Task: estimate the r2SCAN+rVV10 result for a 4H-carborundum(112̄0) slab (P6₃mc, no. 186).
Answer: surface energy 3.27 J/m²
In the lab, SiC (hexagonal, P63mc) shows a mean surface energy of 3 J/m².

Q: What does DFT (r2SCAN) give for the barium titanium niobium oxide Ba₇Ti₂Nb₄O₂₁ (R3̄m, no. 166)?
A: The net moment is 0.00 μB per atom.

Q: What does hybrid DFT (HSE06) give for zinc indium selenide (I4̄, no. 82)?
A: The theoretical least direct gap is 1.94 eV.
Experimentally, it has a smallest direct gap of 1.82 eV (thiogallate, 300 K, optical).

Q: What does r2SCAN+U give for Ca4MnO5 (I4/m)?
A: The shear modulus is 79 GPa and the Young's modulus is 195 GPa.